Simulation summary

Formula & Space group & Method & Result \\
\hline
monoclinic Pt₃Rh₄Ru₂ & C2/m & r²SCAN & ρλ along the worst axis 8.89 ×10⁻¹⁶ Ω m² \\
tetragonal SnAl₃Pt₄La₂ & P4̄m2 & r²SCAN & principal component of the electric field gradient at the lanthanum site 7.42 ×10²¹ V/m²; La-site field-gradient asymmetry parameter 0.27; magnitude of the La quadrupole coupling constant 36.9 MHz; frequency of the uppermost La NQR line 7.86 MHz; principal component of the electric field gradient at the tin site -5.73 ×10²¹ V/m²; Sn-site field-gradient asymmetry parameter 0.00 \\